Compound; Space group; System; Functional; Remark; Result
Ba2Mg3Si4; C2/m; r²SCAN meta-GGA geometry, axes labelled c, a, b from longest to shortest; r²SCAN+SOC + Boltzmann transport with a constant relaxation time; "the same calculation in r2SCAN missed its lab check on Hall coefficients for a constant mean free path; a component's sign depends on the scattering that is assumed"; direction-averaged ordinary low-field Hall coefficient RH at 295 K (negative for electrons) 38.0 ×10⁻¹⁰ m³/C
hcp Zn; P63/mmc; geometry optimized at the r²SCAN level; PBEsol + Boltzmann transport with a constant relaxation time; "the same calculation in r2SCAN missed its lab check on Hall coefficients for a constant mean free path; a component's sign depends on the scattering that is assumed"; "normal Hall coefficient at 295 K (low field along a, negative for n-type conduction) -0.471 ×10⁻¹⁰ m³/C; ordinary Hall resistivity per unit field ρH/B at 295 K for weak B along c (negative for electron-like conduction) 1.70 ×10⁻¹⁰ m³/C; direction-averaged ordinary low-field Hall coefficient RH at 295 K (negative for electrons) 0.253 ×10⁻¹⁰ m³/C"